## As dangling bond (backed by two Ga and one In) with O in place of the As near the interface of Al2O3 on In0.5Ga0.5As(110), 1.0 Å into In0.5Ga0.5As from interface 2, the lower-side (110) In0.5Ga0.5As–Al2O3 interface
DFT-r2SCAN results
remark: one site in one model; shallow levels aren't counted; a nearby site is lower; a lower state of another sort isn't counted; includes a wider rearrangement of the stack
stable charge across the gap of In0.5Ga0.5As: 0.00 e